First-principles data

Compound	Case	Theory	Average effective coordination number of Sn	Average length of bonds to Sn [Å]	Average effective coordination number of Hf	Average length of bonds to Hf [Å]	Average effective coordination number of Zr	Average length of bonds to Zr [Å]
polar Pca2₁ phase of Hf$_{0.5}$Zr$_{0.5}$O$_2$ with 6.25 cat.% Sn	(111) film at +2% biaxial strain, one quasi-random Hf15Zr15Sn2O64 cell	r2SCAN+rVV10	6.0	2.094	6.6	2.137	6.6	2.152